First-principles data

B3LYP-D4/C-PCM gives the third transition state in the aqueous cleavage of the Hf-O bond of Hf(OSiH3)2(OH)-OSiH3 (a cluster model of a silicate of Hf) by HF2⁻ (3 further explicit waters, etchant at 1 mol/L, a path on which the metal first binds the new group; at this point: H transfer) a Hf-O bond distance (bond to the leaving group) of 2.208 Å and a modulus of the imaginary frequency ωi of 533 cm⁻¹.
transition-state theory on rev-vdW-DF2//r²SCAN+rVV10 gives the reaction SiH2Cl* → SiH2* + Cl* (decomposition of an adsorbed fragment; the group's Cl moves to a surface Si atom that is three or more bonds from its site, and its Si atom bonds to a surface Si atom that is two bonds from its site) at the two atoms of one dimer (Si-SiH2Cl and Si-Cl) on clean Si(001)-(2×1) apart from the reaction site (2.36 nm² cell) (remark: r2SCAN+rVV10 missed its lab check on barriers; a state with two lone dangling bonds may have a lower, spin-polarized form; the reference surface relaxed to a lower form) a common logarithm of the reaction rate constant over the barrier (s⁻¹) at T = 400 °C of 8.1 and a common logarithm of the reaction rate constant over the barrier (s⁻¹) at T = 600 °C of 9.0.
harmonic transition-state theory on rev-vdW-DF2 predicts that Al(CH3)3* → Al(CH3)2* + CH3* on I-precovered (5.2 nm⁻²) Al/Sc-terminated Al3Sc(111) (1.16 nm² cell) (remark: this method missed its lab check on clean surfaces' barriers; the layer rearranges into a higher form than its reference, and a lower one may exist) has a log10 of the forward rate coefficient in s⁻¹ at 200 °C of 5.5, a log10 of the forward rate coefficient in s⁻¹ at 300 °C of 6.4, a log10 of the forward rate coefficient in s⁻¹ at 400 °C of 7.1, a lg(k_rev/s⁻¹) at 300 °C, site-normalised, unit coverages of 6.2 and a log10 of the reactive sticking probability at 300 °C, assuming no blocking by the layer of -6.4.
r²SCAN+rVV10 gives an N atom (in C10H24N3W; bonded to 2 C and W) of the adsorbed product of the step O-H* + W(NtBu)2(NMe2)2 → O-W(NtBu)2(NMe2)* + HNMe2 on hydroxyl-terminated α-Al2O3(0001) at a bridging OH coverage of 15.3 nm⁻² (coverage 0.73 per nm²) (remark: the product may have lower forms) a length of the N–C bond of 1.44 Å, a length of the N–W bond of 2.02 Å and a height above the topmost non-hydrogen atom of the adsorbate-free surface of 2.5 Å.
r²SCAN+rVV10 gives a parallel bilayer of MoSi2N4 with its upper layer shifted 5/12 of the cell's long diagonal from AbBcBbA AbBcBbA stacking (under a vertical pressure of 4 GPa, sites lettered from the bottom, anions in capitals, AbBcBbA BcCaCcB is at 1/3) (remark: not checked against measurements) an energy (enthalpy) relative to AbBcBbA BcCaCcB stacking of 13.92 meV per unit cell, a d_int (distance between the layers' facing atomic planes) of 2.776 Å and a potential step ΔV (upper minus lower vacuum) of 164.3 mV.
r²SCAN+rVV10 on r²SCAN geometries gives an extra Sr atom in porous organosilicate glass (SiCOH) with two methyl groups to three Si (charge 0, mean over cells' lowest sites) (remark: not checked against measurements; the glass is a bond-switching model) a formation energy in the Sr-rich limit (bulk Sr reference) of 0.00 eV and a solution energy with a gas-phase Sr atom as reference of -1.97 eV.
PBEsol + Landauer transport predicts that Si substituting for Cu at the Σ5 (310)[001] symmetric tilt grain boundary in θ-CuAl2 (2.2 solute atoms per nm²) (remark: the same calculation in r2SCAN missed its lab check on pure metals' clean boundaries; may include another fault beside the boundary; the solute hardly binds there; the solute's site lies off the boundary plane; may not be converged) has a ΔRA relative to the clean boundary of 0.123 fΩ m², an area-specific resistance of 0.570 fΩ m², an average probability of electron reflection of 35.3 % and a Landauer conductance divided by cross-sectional area of 0.6190 ×10¹⁵ S/m².
HSE06 predicts that N_O near the Al2O3/GaN(0001) interface (1.1 Å into the amorphous Al2O3 from interface 2, the N face, (000-1), of GaN against Al2O3, at a site bonded to 3 Al) (remark: one site in one model; this method missed its lab check; includes rebonding) has a configuration coordinate displacement ΔQ for the +1/0 transition of 5.4 amu^½ Å.
HSE06 at r²SCAN's lattice predicts that As on Ga's site next to Be on Ga's site in zinc-blende GaAs [F-43m] (charge 0, Cs symmetry) has a Be–As separation averaged over 4 neighbours of the defect's beryllium atom (64-site supercell, single-k-point sampling) of 2.276 Å.
ωB97M-V/C-PCM//B3LYP-D4 predicts that the aqueous reaction of H3PO4 with [In(OH)3-NH2]⁻, a cluster representing InN in base, to break the In-N bond (3 further explicit waters, etchant at 1 mol/L, a path on which the metal first binds the new group) (remark: this method missed its lab check; the metal has fewer neighbors than in many solids, so may react far more easily than its film; the metal may hold too few waters; ωB97M-V's barriers on metals are below measured ones) has a free energy of activation ΔG_act (25 °C, max. rise from reactants or any prior minimum, even off-path) of 49.3 kJ/mol.
HSE06 predicts that an aluminum substitutional on scandium complexed with a nitrogen substitutional on oxygen (Al(Sc)–N(O)) in cubic scandia [Ia-3, #206] (in its lowest form at each charge) (remark: the supercell may bias an open shell's anisotropy; its two charges lie on unlike sites or axes; not checked against measurements) has a (+2/0) charge transition level above the VBM at -1.5% hydrostatic volume change of 2.073 eV, a (+2/0) charge transition level above the VBM at +1.5% hydrostatic volume change of 2.168 eV, a charge transition level ε(+2/0) relative to the VBM at -2% biaxial strain in the (001) plane, most favorable defect orientation of 2.074 eV, a charge transition level ε(+2/0) relative to the VBM at +2% biaxial strain in the (001) plane, most favorable defect orientation of 2.147 eV, a defect level E(+2/0) − Ev in the most stable orientation, uniaxially stressed along [110] to -1% strain of 2.127 eV and a defect level E(+2/0) − Ev in the most stable orientation, uniaxially stressed along [110] to +1% strain of 2.140 eV.
r²SCAN ΔSCF on HSE06 geometries predicts that an In atom (bonded to 5 O at 2.06 to 2.32 Å and 1 N at 2.30 Å; bonded to the added N; 2.0 Å into the amorphous InGa3Zn2O8 from the interface) at an O vacancy with added N (charge +3; spin moment 2 μB; 0.1 Å into the amorphous HfO2 from the interface) in a stack of a-HfO2/a-InGa3Zn2O8 stack (remark: atoms' shifts narrowly missed their lab check; one small model of the interface; the mean of any spin-split line; includes a wider rearrangement of the stack; atoms move off their sites) has a defect-induced shift in the In 3d binding energy of the same atom of 0.51 eV.
r2SCAN gives a boron substitutional on germanium (B(Ge)) in quartz-type germania (charge -1, C2 symmetry, local vibrational mode: the highest of 4, in a phonon gap) (remark: its lab check passed, but had no case like this) a harmonic frequency ω of 799 cm⁻¹ and a harmonic vibrational frequency with the defect's ¹¹B replaced by ¹⁰B of 815 cm⁻¹.
PBE0-D3(BJ) on r²SCAN+rVV10 geometries gives the reaction Zr-O + NH3 → Zr-NH2 + H-O of one molecule with one Zr-O bond in amorphous Zr2Al2O7 (at one 2.17 Å bond picked as typical, with the attacked Zr bonded to 8 O, and the leaving O to 1 Al and 2 Zr at angles of 97° and 112° to the bond) (remark: barely checked against measurements; a learned potential made the glass; other bonds change too; probably about 0.2 eV too low, to judge by coupled cluster on molecules; the search is unsure in glasses with a metal; the attacked bond doesn't fully break) an energy of the transition state with respect to the separated reactants (free molecule and glass) of 3.69 eV.
HISS gives missing O atom near the interface of amorphous La2O3 with amorphous HfO2 (0.4 Å into the amorphous HfO2 from interface 2, at a site bonded to 3 Hf + 1 La) (remark: one site in one model; not converged with the cell's size; a lower structure may be missing; the same calculation in HSE06 missed its lab check) an effective correlation energy U_eff at charge state +1 of -0.23 eV.
ωB97M-V/SMD//B3LYP-D4 predicts that Si–Ge bond oxidation in SiH2(GeH3)-GeH3 (SiGe cluster model) by aqueous H2O2 (2 further explicit waters, etchant at 1 mol/L, multistep oxidation) (remark: this method missed its lab check; the change with temperature is unreliable; ωB97M-V's barriers for Ge and SiGe are far above those from measured etch rates) has a ΔG‡ at 80 °C (maximum rise in G from the reactants or any prior minimum) of 138.8 kJ/mol and a log10 of the Eyring rate constant per bond (s⁻¹) at 80 °C and 1 M etchant of -7.7.
G0W0@ωB97X-D3(BJ)//ωB97X-D3(BJ) predicts that gaseous PBr2 (name: phosphorus dibromide) (remark: not checked against measurements) has a binding energy of occupied level 1 counted down from the HOMO, degenerate levels counted once of 8.8 eV, a binding energy of occupied level 2 counted down from the HOMO, degenerate levels counted once of 10.7 eV, a binding energy of occupied level 3 counted down from the HOMO, degenerate levels counted once of 10.9 eV, a binding energy of occupied level 4 counted down from the HOMO, degenerate levels counted once of 11.5 eV, a binding energy of occupied level 5 counted down from the HOMO, degenerate levels counted once of 12.1 eV and a binding energy of occupied level 6 counted down from the HOMO, degenerate levels counted once of 12.9 eV.
r²SCAN+rVV10//rev-vdW-DF2 predicts that the reaction MoHCp2* → MoH(Cp)* + (Cp)* on Si-terminated Mo5Si3(110) (remark: this method puts whole depositions too far uphill) has a reaction energy E_rxn, non-interacting separate adsorbates of -0.98 eV.
RPBE//rev-vdW-DF2 gives H2 on Rh(111) with 4.0 preadsorbed CHC per nm² (1.01 nm² cell) (remark: the same calculation in rev-vdW-DF2 missed its lab check on clean surfaces; the surface itself rearranges; an adsorbed state may be short-lived) an adsorption energy, with more negative values meaning stronger binding of -0.02 eV.
HSE06 on r²SCAN geometries predicts that an O atom (bonded to 2 Ga and 1 Zn; 2.79 Å from the defect) at an O vacancy holding one H (charge +1; as H on metal; the missing O was bonded to 2 Ga and 1 Zn; nearest metals Ga at 1.7 Å, Zn at 1.8 Å, Ga at 3.0 Å, Zn at 3.3 Å and Ga at 3.5 Å) in gallium zinc oxide (amorphous, 2 Ga per 1 Zn) (remark: such values missed their lab check; a learned potential made the glass) has a C_Q (e²qQ/h) of ¹⁷O of 5.50 MHz.
rev-vdW-DF2 gives subsurface interstitial H under the ferromagnetic Co(0001) surface (the most weakly bound atom of an adsorbed layer of 10.5 H atoms/nm² (5 per cell), with the others left on the surface, most stable site up to 2.15 Å deep) (remark: this method missed its lab check on pure metals) an energy relative to adsorbed H of 0.64 eV.
rev-vdW-DF2 predicts that the reaction Al(CH2CHCH2)(CH3)2* → Al(CH3)2* + CH2CHCH2* on Al-terminated Ni2Al3(10-11) has an Al-C separation at the saddle point for the dissociating bond of 2.98 Å, a magnitude of the imaginary frequency at the transition state in the rigid-slab approximation of 51 cm⁻¹, a transition-state net Bader charge of the adsorbate of -1.72 e and a zero-point vibrational energy correction to the forward reaction barrier of -0.03 eV.
optB86b-vdW on r²SCAN geometries predicts that Ni migration by the vacancy mechanism in HfC [Fm-3m] (on Hf's site, paired with a vacancy of Hf, rich limits set by the pure elements or spontaneous vacancies, ignoring other compounds) (remark: the same calculation in r2SCAN missed its lab check; a lower path may be missing; diffusion in real samples may be far faster) has an Ea for diffusion, equilibrium cv, Hf-rich of 10.75 eV and an Ea for diffusion, equilibrium cv, C-rich of 9.33 eV.
HISS gives an O vacancy near the SiO2/Si0.75Ge0.25(110) interface, Si0.75Ge0.25 coherently strained to Si (0.7 Å into the amorphous SiO2 from interface 1, at a site bonded to 2 Si, Fermi level at the VBM of Si0.75Ge0.25, against O2 molecules) (remark: one site in one model; not checked against measurements) a formation energy, charge state 0 of 5.39 eV.
r2SCAN gives oxygen interstitial near the heterointerface of an amorphous Al2O3 film on amorphous InGaZn4O7 (6.4 Å into the amorphous InGaZn4O7 from interface 2, bonded to 3 In at charge 0, bonded to 3 In at charge -2, Fermi level at the VBM of amorphous InGaZn4O7, against O2 molecules) (remark: one site in one model; its depth differs with its charge; not checked against measurements) a formation energy, charge state -1 of 1.75 eV.
r²SCAN-D4//ωB97X-D3(BJ) gives the gas-phase insertion ReCl5 + SiCl2 → Re(SiCl3)Cl4 (remark: the same calculation in ωB97M-V missed its lab check on transition metals' reaction enthalpies; strong spin-orbit coupling is left out; an atom bridges the metal and another atom in the product) an enthalpy of reaction at 298 K of -188.9 kJ/mol.
HSE06 predicts that a sodium substitutional on magnesium complexed with a titanium substitutional on magnesium (Na(Mg)–Ti(Mg)) in magnesium oxide (charge -1, spin 1, about C2v symmetry, nucleus: O with 6 Mg at 2.08 to 2.13 Å, 4.72 Å from the atom with the most spin, mean of 4 alike) has a ¹⁷O HFC principal value Aii (lowest in magnitude) of -0.16 MHz, a ¹⁷O A-tensor eigenvalue of intermediate magnitude of -0.17 MHz, a ¹⁷O A-tensor eigenvalue of largest magnitude of -0.53 MHz and a core spin-polarisation contribution to A_iso(¹⁷O) of 0.01 MHz.
RPBE//r²SCAN+rVV10 gives the etch step (*O)SiF3 + HCl(g) → *OH + SiClF3(g) (HCl breaking the last Si-O back bond; once the site has reacted with 2 HF; the site also has a dative bond to *NH2) on amorphous Si2N2O with NH2, OH and NH surface densities of 1.7, 3.4 and 3.4 nm⁻², respectively (at the Si that starts bonded to F at 1.64, F at 1.64, F at 1.67, N at 1.75 and O at 1.77 Å, whose 1.77 Å bond breaks, 1.18 nm² cell) (remark: r2SCAN+rVV10 missed its lab check on barriers; a higher saddle may lie on the way; a proton is already shared or passed in the adsorbed state; its edge-sharing tetrahedra may be unusually reactive; one patch of a glass that a learned potential made; one site of one small amorphous model; other bonds change too; the reference surface relaxed to a lower form; the surface is metastable, as it has a lower form) a barrier height above the first point on the reaction path of 2.96 eV.
RPBE//rev-vdW-DF2 gives the reaction Ru(dmbd)(CO)3* → Ru(CO)3* + dmbd* on Al-terminated RuAl(100) precovered with 1.9 CH3CH(CH2)CH3 per nm² (1.61 nm² cell, dmbd: 2,3-dimethylbutadiene) (remark: DFT didn't follow the whole path; the clean surface's value is doubtful) a ΔEa,app (covered − clean), with gas-phase reference states of 0.14 eV.
r²SCAN with semicore states predicts that an O atom (bonded to 1 In and 2 Ga at 1.82 to 2.32 Å) in amorphous mixed oxide of indium, gallium and zinc in the atomic proportions 2:3:1 (defect-free, quenched sample 5) (remark: such values missed their lab check; a learned potential made the glass) has a C_Q (e²qQ/h) of ¹⁷O of 5.65 MHz.
r2SCAN predicts that indium arsenide [F-43m, #216] (under a constant hydrostatic pressure of 8 GPa, in tension along [100], other stresses relaxed, stress and strain counted from the hydrostatic state) (remark: past the first instability in r2SCAN) has a ΔV/V0 at 20% tensile strain of 4.4 %, a ΔV/V0 at 22.5% tensile strain of 5.0 %, a ΔV/V0 at 25% tensile strain of 5.3 %, a ΔV/V0 at 27.5% tensile strain of 5.5 %, a ΔV/V0 at 30% tensile strain of 5.4 % and a ΔV/V0 at 31.2% tensile strain of 5.0 %.
r2SCAN gives an O atom (bonded to 4 In; 3.45 Å from the defect) at interstitial H (charge -1; as a hydroxyl; nearest metals In at 2.2 Å, In at 2.5 Å, Zn at 2.5 Å, In at 2.9 Å and Zn at 3.2 Å) in indium zinc oxide (amorphous, 2 In per 1 Zn) (remark: such values missed their lab check; a learned potential made the glass; it may ionize in a larger cell; metals trap two of the electrons, and in HSE06 such forms are almost never as stable as charge +1) a C_Q (e²qQ/h) of ¹⁷O of 2.41 MHz and an EFG asymmetry parameter η of 0.77.